- reaction Ir(Me-amd)(CO)2* → Ir(CO)2* + Me-amd* on Ir(111) precovered with 11.2 Al per nm², 1.61 nm² cell, Me-amd: N,N'-dimethylacetamidinate: harmonic transition-state theory on optB88-vdW//rev-vdW-DF2 (remark: the same calculation in rev-vdW-DF2 missed its lab check on clean surfaces' barriers; the surface itself rearranges; the search may have missed a lower arrangement of the layer; may be too fast, as any rise to the separated fragments isn't counted) log10 of the reaction probability per gas-surface collision at 300 °C 0.0
- the reaction SiH2Cl2* → SiHCl2* + H* on Si-terminated NbSi2(10-12) precovered with 5.2 I per nm², 1.53 nm² cell: harmonic transition-state theory on optB88-vdW//rev-vdW-DF2 (remark: the same calculation in rev-vdW-DF2 missed its lab check on clean surfaces' barriers; the layer rearranges into a higher form than its reference, and a lower one may exist; the barrier may be far too high, as the top wasn't joined to the reactant; any barrier to entering the layer is left out; no saddle, as the path falls straight to the products) log₁₀ of the reaction probability per gas-surface collision at 300 °C, without blocking by the layer -3.4
- splitting of RuCl2(CO)3* into RuCl2(CO)2* and CO* on the (0001) face of ruthenium with preadsorbed boron at 23.6 × 10¹⁴ cm⁻², A = 1.02 nm²: harmonic transition-state theory on RPBE//rev-vdW-DF2 (remark: the layer has a lower arrangement that the search missed; the barrier may be too high, as the path starts above the reactants' lowest state; the saddle has no imaginary mode on a rigid slab; the search may have missed a lower arrangement of the layer; a lower path, on which other bonds change too, may exist; may be too fast, as any rise to the separated fragments isn't counted) log10 of the reaction probability per gas-surface collision at 300 °C -4.2
- dissociation of adsorbed SiH2I2 into adsorbed SiHI2 and H on the Si-terminated C54-TiSi2(111) surface precovered with 10.3 CH3/nm², A = 1.36 nm²: harmonic transition-state theory on RPBE//rev-vdW-DF2 (remark: the layer has a lower arrangement that the search missed; the surface itself rearranges; counts from the reactant's rearranged layer; may include a further rebuilding of the surface; the barrier may be too low, as DFT didn't follow the whole path) log₁₀ of the reaction probability per gas-surface collision at 300 °C, without blocking by the layer -23.0
- H loss from adsorbed CH3OH to give CH3O* and H* on Rh(111) after preadsorption of 1.9 C5H5 per nm², A = 1.57 nm²: harmonic transition-state theory on RPBE//rev-vdW-DF2 (remark: any barrier to entering the layer is left out) log₁₀ of the reaction probability per gas-surface collision at 300 °C, without blocking by the layer -10.6
- N2H4* → 2 NH2* on Cp-precovered Mo(321) (2.4 Cp/nm²), A = 1.67 nm²: harmonic transition-state theory on rev-vdW-DF2 (remark: this method missed its lab check on clean surfaces' barriers; the layer has a lower arrangement that the search missed; any barrier to entering the layer is left out) log₁₀ of the reaction probability per gas-surface collision at 300 °C, without blocking by the layer 0.0
- SiH2Cl2* ⟶ SiHCl2* + H* on a 7.6 nm⁻² Si-precovered, Si-terminated IrSi(011) surface (b < a < c), A = 1.57 nm²: harmonic transition-state theory on RPBE//rev-vdW-DF2 log10 of the reaction probability per gas-surface collision at 300 °C -8.7
- reaction Ni(iPr-dad)2* → Ni(CH3CH(CH3)NCHCHNC(CH3)CH3)(iPr-dad)* + H* on Ni/Si-terminated NiSi(111) precovered with 0.6 iPr-dad per nm², 1.54 nm² cell, iPr-dad: 1,4-diisopropyl-1,4-diazabutadiene: harmonic transition-state theory on RPBE//rev-vdW-DF2 (remark: any barrier to entering the layer is left out; may be too fast, as any rise to the separated fragments isn't counted) log₁₀ of the reaction probability per gas-surface collision at 300 °C, without blocking by the layer -26.5
- the reaction HF* → F* + H* on Al-terminated Al3Ti(110) precovered with 15.0 F per nm², 1.4 nm² cell: harmonic transition-state theory on r²SCAN+rVV10//rev-vdW-DF2 (remark: the same calculation in rev-vdW-DF2 missed its lab check on clean surfaces' barriers; the layer has a lower arrangement that the search missed; the barrier may be too high, as the path starts above the reactants' lowest state; the surface itself rearranges; counts from the reactant's rearranged layer; the top may be too high, as its layer is in a higher form than the reactant's; may include a further rebuilding of the surface; a lower path, on which other bonds change too, may exist; the saddle is mainly another motion than the bond's breaking) log₁₀ of the reaction probability per gas-surface collision at 300 °C, without blocking by the layer -15.8
- reaction Pt(CH3)3(Cp)* → Pt(CH2)(CH3)2(Cp)* + H* on Si-terminated PtSi(011) (axes b < a < c) precovered with 3.8 CH3 per nm², A = 1.58 nm²: harmonic transition-state theory on RPBE//rev-vdW-DF2 (remark: may be too fast, as any rise to the separated fragments isn't counted) log₁₀ of the reaction probability per gas-surface collision at 300 °C, without blocking by the layer -22.3
- the reaction Si3H8* → SiH3SiH2SiH2* + H* on Si-terminated tetragonal WSi2(112) precovered with 6.4 Br per nm², 1.24 nm² cell: harmonic transition-state theory on r²SCAN+rVV10//rev-vdW-DF2 (remark: the same calculation in rev-vdW-DF2 missed its lab check on clean surfaces' barriers; the layer has a lower arrangement that the search missed; the surface itself rearranges; the layer rearranges into a higher form than its reference, and a lower one may exist; the saddle is mainly another motion than the bond's breaking) log₁₀ of the reaction probability per gas-surface collision at 300 °C, without blocking by the layer -10.7
- reaction SiH3Cl* → SiH3* + Cl* on Ni-terminated δ-Ni2Si(100) (axes b < a < c) precovered with 5.7 CO per nm², A = 1.05 nm²: harmonic transition-state theory on RPBE//rev-vdW-DF2 (remark: the barrier may be too high, as the path starts above the reactants' lowest state; the layer rearranges into a higher form than its reference, and a lower one may exist; no saddle was found on the path) log₁₀ of the reaction probability per gas-surface collision at 300 °C, without blocking by the layer -10.6
- the reaction Ni(CO)4* → Ni(CO)3* + CO* on Al/Ni-terminated NiAl(110) precovered with 4.3 CO per nm², 0.94 nm² cell: harmonic transition-state theory on r²SCAN+rVV10//rev-vdW-DF2 (remark: the same calculation in rev-vdW-DF2 missed its lab check on clean surfaces' barriers; any barrier to entering the layer is left out; may be too fast, as any rise to the separated fragments isn't counted) log₁₀ of the reaction probability per gas-surface collision at 300 °C, without blocking by the layer 0.0
- reaction Al(CH3)2Cl* → Al(CH3)Cl* + CH3* on Al-terminated γ-TiAl(110) precovered with 7.3 Br per nm², A = 1.37 nm²: harmonic transition-state theory on rev-vdW-DF2 (remark: this method missed its lab check on clean surfaces' barriers; the layer has a lower arrangement that the search missed; the barrier may be too high, as the path starts above the reactants' lowest state; the surface itself rearranges; may include a further rebuilding of the surface; any barrier to entering the layer is left out; may be too fast, as any rise to the separated fragments isn't counted) log₁₀ of the reaction probability per gas-surface collision at 300 °C, without blocking by the layer -3.8
- HCl* → Cl* + H* on Mo3Si(110), Si termination, N precoverage 11.8 nm⁻², A = 1.35 nm²: harmonic transition-state theory on r²SCAN+rVV10//rev-vdW-DF2 (remark: the same calculation in rev-vdW-DF2 missed its lab check on clean surfaces' barriers; the layer has a lower arrangement that the search missed; the surface itself rearranges; counts from the reactant's rearranged layer; the top may be too high, as its layer is in a higher form than the reactant's; may include a further rebuilding of the surface; the barrier may be far too high, as the top wasn't joined to the reactant; any barrier to entering the layer is left out; no saddle, as the path falls straight to the products) log₁₀ of the reaction probability per gas-surface collision at 300 °C, without blocking by the layer -2.4
- reaction Si2H6* → 2 SiH3* on Si-terminated tetragonal MoSi2(112) precovered with 16.9 F per nm², A = 1.24 nm²: harmonic transition-state theory on rev-vdW-DF2 (remark: this method missed its lab check on clean surfaces' barriers; the layer has a lower arrangement that the search missed; the surface itself rearranges; the layer rearranges into a higher form than its reference, and a lower one may exist; may include a further rebuilding of the surface; only an estimate, as no saddle converged) log₁₀ of the reaction probability per gas-surface collision at 300 °C, without blocking by the layer -34.1
- reaction ScCp2Cl* → Sc(cyclo[CCHCHCHCH])CpCl* + H* on Al/Sc-terminated Al3Sc(111) precovered with 2.5 (Cp) per nm², A = 2.03 nm²: harmonic transition-state theory on RPBE//rev-vdW-DF2 (remark: the surface itself rearranges; any barrier to entering the layer is left out; may be too fast, as any rise to the separated fragments isn't counted) log₁₀ of the reaction probability per gas-surface collision at 300 °C, without blocking by the layer -23.9
- reaction Cu(P(CH3)3)(Cp)* → Cu(Cp)* + P(CH3)3* on Al-terminated θ-CuAl2(001) precovered with 2.7 CH3CH(CH2)CH3 per nm², A = 1.83 nm²: harmonic transition-state theory on optB88-vdW//rev-vdW-DF2 (remark: the same calculation in rev-vdW-DF2 missed its lab check on clean surfaces' barriers; the surface itself rearranges; the layer rearranges into a higher form than its reference, and a lower one may exist; the search may have missed a lower arrangement of the layer; may be too fast, as any rise to the separated fragments isn't counted) log₁₀ of the reaction probability per gas-surface collision at 300 °C, without blocking by the layer 0.0
- reaction Co(acac)3* → Co(CH3C(O)CHC(CH2)O)(acac)2* + H* on Co/Si-terminated CoSi(100) precovered with 5.1 Cl per nm², 1.56 nm² cell, acac: acetylacetonate: harmonic transition-state theory on RPBE//rev-vdW-DF2 (remark: may be too fast, as any rise to the separated fragments isn't counted) log₁₀ of the reaction probability per gas-surface collision at 300 °C, without blocking by the layer -57.8
- amidinate ligand transfer to the Al/Ir-terminated IrAl(110) surface (AlH2(Me-amd)* → AlH2* + Me-amd*), Me-amd: N,N'-dimethylacetamidinate: harmonic transition-state theory on RPBE//rev-vdW-DF2 (remark: the barrier may be far too high, as the path may not begin at the reactant's lowest pose; DFT didn't follow the whole path) log10 of the reaction probability per gas-surface collision at 300 °C -2.1
- reaction SiH3CH3* → CH3* + SiH3* on Si-terminated MnP-type RhSi(011) (axes b < a < c) precovered with 10.1 F per nm², A = 1.58 nm²: harmonic transition-state theory on rev-vdW-DF2 (remark: this method missed its lab check on clean surfaces' barriers; the layer has a lower arrangement that the search missed; the saddle has no imaginary mode on a rigid slab; the surface itself rearranges; counts from the reactant's rearranged layer; the top may be too high, as its layer is in a higher form than the reactant's; may include a further rebuilding of the surface) log₁₀ of the reaction probability per gas-surface collision at 300 °C, without blocking by the layer -13.4
- SiH2Cl–H bond-breaking step SiH3Cl* → SiH2Cl* + H* on Si-terminated CoSi2(111) with 1.3 iPr-amd nm⁻² preadsorbed, 1.49 nm² cell, iPr-amd: N,N'-diisopropylacetamidinate: harmonic transition-state theory on RPBE//rev-vdW-DF2 (remark: any barrier to entering the layer is left out; DFT didn't follow the whole path) log₁₀ of the reaction probability per gas-surface collision at 300 °C, without blocking by the layer -16.2